r2SCAN gives Zn3CrN4 (space group P-43m) a magnetic moment per atom of 0.00 μ_B/atom.

r2SCAN predicts that Zn$_{3}$Mo$_{2}$N$_{4}$ (space group R3m) has a magnetic moment per atom of 0.00 μ_B/atom.

r²SCAN+rVV10 gives Mg3Sb4S9 (space group C2/m) a magnetic moment per atom of 0.00 μ_B/atom.

r²SCAN+rVV10 predicts that Cu$_{2}$HfRuS$_{5}$ (space group Pmn2$_{1}$) has a magnetic moment per atom of 0.00 μ_B/atom.

r²SCAN+rVV10 predicts that BiPtO$_{4}$ (space group P1) has a magnetic moment per atom of 0.00 μ_B/atom.

r²SCAN+rVV10 predicts that Pd$_{2}$S (space group Pbam) has a magnetic moment per atom of 0.00 μ_B/atom.

r²SCAN+rVV10 predicts that LuAg$_{3}$Br$_{6}$ (space group R$\bar{3}$) has a magnetic moment per atom of 0.00 μ_B/atom.

r2SCAN predicts that Sr3AsP (space group R3c) has a magnetic moment per atom of 0.00 μ_B/atom.

r²SCAN+U gives MnGeO$_{2}$(BO$_{3}$) (space group P2$_{1}$/c) a magnetic moment per atom of 0.00 μ_B/atom.

r2SCAN gives Ca$_{3}$O$_{2}$ (space group P4/nmm) (remark: the magnetic order is undecided) a magnetic moment per atom of 0.02 μ_B/atom.

r2SCAN gives GaGe$_{3}$N$_{5}$ (space group P$\bar{6}$) a magnetic moment per atom of 0.00 μ_B/atom.

r²SCAN+rVV10 gives AuTe2Cl (space group Cmcm) a magnetic moment per atom of 0.00 μ_B/atom.

r²SCAN+U predicts that Cr$_{2}$SiO$_{4}$ (space group I$\bar{4}$2m) has a magnetic moment per atom of 0.00 μ_B/atom.

r2SCAN predicts that MgZn$_{3}$S$_{4}$ (space group R3m) has a magnetic moment per atom of 0.00 μ_B/atom.

r2SCAN predicts that CaCr$_{2}$Bi$_{2}$ (space group Pmma) has a magnetic moment per atom of 0.00 μ_B/atom.

r2SCAN predicts that TiMoAl$_{2}$ (space group P2$_{1}$/m) has a magnetic moment per atom of 0.00 μ_B/atom.

r²SCAN+D4 gives Cd$_{2}$SeI$_{2}$ (space group P$\bar{3}$m1) a magnetic moment per atom of 0.00 μ_B/atom.

r2SCAN gives Sr3MoTe5 (space group P-1) a magnetic moment per atom of 0.00 μ_B/atom.

r2SCAN gives Nb12WMn3 (space group Fm-3) a magnetic moment per atom of 0.41 μ_B/atom.

r2SCAN predicts that Pa$_{6}$GaSi (space group Fm$\bar{3}$m) has a magnetic moment per atom of 0.00 μ_B/atom.

r2SCAN predicts that SrScZrN$_{3}$ (space group P6$_{3}$mc) has a magnetic moment per atom of 0.00 μ_B/atom.

r2SCAN gives Bi2O3 (space group P31) a magnetic moment per atom of 0.00 μ_B/atom.

r²SCAN+rVV10 predicts that trigonal InMg<sub>4</sub>PSe<sub>4</sub> (space group P3m1) has a magnetic moment per atom of 0.00 μ_B/atom.

r²SCAN+U predicts that Fe$_{21}$Ti$_{9}$O$_{40}$ (space group P1) has a magnetic moment per atom of 0.94 μ_B/atom.